Formula  Symmetry  Functional  Remark  Result
RbNdGeS4  P2_1/m  r2SCAN+rVV10  4f levels left out  energy above hull 0.0 meV/atom; density 3.85 g/cm³
BiFe2I8  Cm  r2SCAN+U+rVV10  -  energy above hull 84 meV/atom; density 4.97 g/cm³; formation energy with spin-orbit coupling -0.303 eV/atom